Computed values

r2SCAN predicts that an O atom (bonded to 2 In and 1 Zn; 2.99 Å from the defect) at an O vacancy holding two H (charge 0; as two H on metals; the missing O was bonded to 1 In and 2 Ga; nearest metals Ga at 1.6 Å, In at 2.2 Å, Ga at 2.5 Å, Zn at 2.9 Å and Ga at 3.6 Å) in InGaZnO4 (amorphous, low density, 5.53 g/cm³) (remark: such values missed their lab check; a learned potential made the glass) has a quadrupole coupling C_Q of ¹⁷O of 5.82 MHz and a field-gradient asymmetry η of 0.30.